At the harmonic transition-state theory on rev-vdW-DF2 level, NH3* dissociation to NH2* + H* on O/Mo(110) with 10.7 O atoms/nm² (1.12 nm² surface supercell) (remark: this method missed its lab check on clean surfaces' barriers; the layer has a lower arrangement that the search missed; the barrier may be too high, as the path starts above the reactants' lowest state) shows a log10 k_f(200 °C) in s⁻¹ of 1.1, a log10 k_f(300 °C) in s⁻¹ of 3.1 and a log10 k_f(400 °C) in s⁻¹ of 4.4.
According to harmonic transition-state theory on optB88-vdW//rev-vdW-DF2, the elementary step CH2CHC* + * → CHCHC* + H* on Ru(10-15) (remark: the same calculation in rev-vdW-DF2 missed its lab check on barriers) has a log10 k_f(200 °C) in s⁻¹ of 10.3, a log10 k_f(300 °C) in s⁻¹ of 10.8, a log10 k_f(400 °C) in s⁻¹ of 11.2 and a log10 of the reverse rate constant in s⁻¹ at 300 °C, per site at unit coverages of 7.4.
At the harmonic transition-state theory on optB88-vdW//rev-vdW-DF2 level, the elementary step CH3CH(CH3)OH* + * → CH3CH(CH2)OH* + H* on Rh(111) (remark: the same calculation in rev-vdW-DF2 missed its lab check on barriers) shows a log10 k_f(200 °C) in s⁻¹ of 5.2, a log10 k_f(300 °C) in s⁻¹ of 6.5, a log10 k_f(400 °C) in s⁻¹ of 7.3, a log10 of the reverse rate constant in s⁻¹ at 300 °C, per site at unit coverages of 7.0 and a log10 of the reactive uptake coefficient per gas-surface collision at T = 300 °C of -2.6.